Q: What does HSE06 ΔSCF on r2SCAN+rVV10 geometries give for an N atom (in C3H10NSi; bonded to H and Si, and to Hf of the surface) of reacted SiMe3(NHSiMe3) (split into C3H9Si (on O) and C3H10NSi (on Hf)) on clean m-HfO2(-111) (surface coverage 0.76 nm⁻²) (remark: not checked against measurements; other products may be lower)?
A: The core-level N 1s binding-energy shift (relative to N bonded to H and 2 Si in gaseous SiMe3(NHSiMe3)) is -1.42 eV.

Task: estimate the LAK on r2SCAN geometries result for a Zn atom (bonded to 4 O; 3.85 Å from the defect) at an O vacancy holding one H (charge -1; as H on metal; the missing O was bonded to 2 In and 2 Ga; nearest metals Ga at 1.8 Å, Ga at 2.3 Å, In at 2.5 Å, Zn at 3.4 Å and In at 3.5 Å) in a-InGaZnO4 obtained at a quenching rate of 270 K ps⁻¹ (remark: such values missed their lab check; a learned potential made the glass; the structure isn't a minimum in HSE06; it may ionize in a larger cell; metals trap two of the electrons, and in HSE06 such forms are almost never as stable as charge +1; includes a lasting rearrangement of the glass).
Answer: C_Q (e²qQ/h) of ⁶⁷Zn 19.8 MHz

Q: What does rev-vdW-DF2//r2SCAN+rVV10 give for the reaction Mo(cht)(CO)3 → Mo(cht)(CO)3* (between the inhibitors; Mo(cht)(CO)3 = tricarbonyl(cycloheptatriene)molybdenum) at a full inhibitor layer of 3-hexyne (bound by hexyne → C6H9* + ½ H2; 3.4 per nm²), less one molecule per cell, on clean (110) surface of tungsten (simulation cell cross-section 1.48 nm²) (remark: not checked against measurements; the top may be a constrained point on the way into the layer)?
A: The energy of the transition state with respect to the separated reactants is -0.01 eV and the transition-state energy relative to the adsorbed state is 0.56 eV.

Q: What does r2SCAN-D4//PBE0-D3(BJ) give for the gas-phase reaction ScCl2(NEtMe) → ScCl2 + NEtMe (remark: not checked against measurements)?
A: The bond-breaking enthalpy at 298 K is 357.3 kJ mol⁻¹.

Task: estimate the HSE06-D3(BJ)//r2SCAN+rVV10 result for the reaction O-SiH2(NEt2)* + NH2 → O-SiH(NEt2)* + NH3 (hydrogen abstraction by a radical; following O-H* + SiH2(NEt2)2 → O-SiH2(NEt2)* + HNEt2; the grafted Si is bonded to one O of the surface) on low-cristobalite SiO2(101) carrying 4.9 single (Q³) SiOH groups per 100 Å² (slab area 1.63 nm² per cell) (remark: not checked against measurements; no other adsorption site was searched).
Answer: pre-reaction adsorption energy (negative = energetically favorable) -0.39 eV

Q: What does RPBE on rescaled rev-vdW-DF2 geometries give for I in place of one Si atom 4.9 Å below the Ni/Si-terminated NiSi(111) surface (axes b < a < c) (remark: the same calculation in rev-vdW-DF2 missed its lab check on pure metals)?
A: The reaction energy for substituting I for Si, consuming HI(g) and yielding ½ H2(g) and Si(s) is 3.89 eV.

Task: estimate the r²SCAN result for interstitial H near the interface of Si3N4 on the polar faces of Al0.25Ga0.75N (1.7 Å into the amorphous Si3N4 from interface 1, the metal face, (0001), of Al0.25Ga0.75N against Si3N4, bonded to 1 N at charge +1, bonded to 1 Ga at charge -1) (remark: one site in one model; shallow levels aren't counted; the defect moves or rebonds away from this site).
Answer: thermodynamically stable charge state for EF at the Al0.25Ga0.75N valence band maximum 1 e and most stable defect charge when the Fermi energy is at the bottom of the Al0.25Ga0.75N conduction band -1 e

Task: estimate the PBE0-D3(BJ) on r2SCAN+rVV10 geometries result for the reaction Si-CH3 + HF → Si-F + CH4 of one molecule with one Si-CH3 bond in hydrogenated amorphous silicon carbide (a-SiC:H, 42 at.% H, Si40C44H60 cell) (at one 1.88 Å bond picked for a low transition state, with the attacked Si bonded to 2 C and 2 Si, and the leaving C to 3 H and 1 Si at angles of 108°, 109° and 114° to the bond) (remark: barely checked against measurements; the glass is a bond-switching model; probably about 0.2 eV too low, to judge by coupled cluster on molecules).
Answer: transition state energy ETS (referenced to the free gas and pristine glass) 1.35 eV and ΔE‡ relative to the molecule's lowest minimum beside the bond 1.53 eV

Task: estimate the PBEsol on r2SCAN geometries result for the recoil ejection of Cl from the surface of ruthenium (0001) (clean starting surface, added chlorine coverage 5.3 nm⁻²) (momentum imparted along the outward normal to the topmost atom, Cl, held to the surface by 3 Cl-Ru bonds, 0.76 nm² surface cell at 0 K) (remark: the same calculation in r2SCAN missed its lab check on differences between elements' cohesive energies).
Answer: energy required to fully detach neutral Cl without re-optimisation of any atomic positions 4.27 eV

Q: What does r2SCAN+rVV10 give for a shorted capacitor of tetragonal (P4mm) PbTiO3 (001) between Pd(001) electrodes (16 cation planes thick, ending in TiO2 below and PbO above, fcc Pd strained to fit the film, abrupt single-domain model, polarized away from the top interface, at the interface that the polarization points away from) (remark: not checked against measurements)?
A: The distance between the film's outermost cation plane and the first electrode plane is 2.53 Å, the buckling of the interfacial electrode plane is 0.32 Å, the σ_Bader (electrode half next to the interface) is 0.73 e/nm², the Bader atomic charge averaged over the film's outermost O atoms is -1.15 e and the maximum O–cation rumpling at the film's termination (positive for O outward) is 0.30 Å.

Q: What does r2SCAN ΔSCF on r2SCAN+rVV10 geometries give for a Ru atom (in C8H10O2Ru; bonded to 6 C, and to O and 2 Mo of the surface) of reacted tricarbonyl(2,3-dimethylbutadiene)ruthenium (split into C8H10O2Ru (on Mo and O) and CO (on Mo)) on Mo(110), with half a layer of O in threefold hollows (2×1) (coverage 0.89 per nm²) (remark: its lab check passed, but had no case like this; its calibration, in a metal, may not carry over; other products may be lower; less sure for a transition metal in a compound)?
A: The EB(Ru 3d5/2) (EF = 0, calibrated to one experimental line) is 280.64 eV.

Task: estimate the ωB97M-V//r2SCAN+rVV10 result for the reaction Al* + 3 F* + 3 Sn(acac)2(g) → Al vacancy + Al(acac)3(g) + 3 SnF(acac)(g) at a top Al atom (originally bonded to 4 F and 2 O) on AlOF (amorphous) (after surface restructuring, in a cell of 1.39 nm²) (remark: r2SCAN+rVV10 missed its lab check on which materials etch; one site of one small amorphous model).
Answer: net reaction energy per atom removed 3.62 eV